We ran optPBE-vdW on RhPt4Al5 (space group P4/m) (remark: doubtful: it includes the strain energy of another functional's geometry) and found that its ΔEf is -0.9 eV per atom. We ran HISS on the (111) surface of Y6In2C (space group Fm-3m) (11.2 Å film) (remark: doubtful: it includes the strain energy of another functional's geometry) and found that its surface energy per unit area is 1.0 J/m². When the neutral Vac(S) defect (next to 1 Cu, 2 Ni and 1 S) in Ni3CuS8 (space group R-3) (periodic cell with 24 atoms) is calculated with r2SCAN meta-GGA, the electronic density of states near the Fermi level (within about 0.4 eV) is 0.488 states/eV per atom, the spin polarisation of the electronic states near the Fermi level is 5.59 %, the cell spin magnetic moment is 6.134 μ_B and the largest local spin magnetic moment μ_spin is 1.033 μ_B. We ran HISS on the (110) surface of Sc4ZrRu5 (space group P4/mmm) (slab thickness = 4.5 Å) (remark: doubtful: it includes the strain energy of another functional's geometry) and found that its surface energy per unit area is 2.3 J/m². We ran r2SCAN+rVV10 on Li3MnPt4Sn4 (space group P-43m) (remark: not the ground state) and found that its ΔEf is -0.6 eV per atom. We ran DFT (PBEsol) on the neutral Vac(Ni) defect in NpNi2Si2 (space group I4/mmm) (periodic cell with 40 atoms) and found that its average outward relaxation of the first-neighbor shell around the defect is -0.186 Å and its maximum displacement of a host atom from its unrelaxed position is 0.186 Å. When the neutral C(N) defect in Hf4TiCN4 (space group I4/m) (30-atom supercell, referenced to the pure elements) is calculated with r2SCAN meta-GGA, the formation energy E_f is 1.3 eV. We ran r2SCAN meta-GGA on a neutral Al vacancy (next to 3 Al and 2 Rh) in BaRhAl6 (space group P4/mmm) (32-atom cell, from the pure elements) (remark: doubtful) and found that its formation energy E_f is 2.5 eV.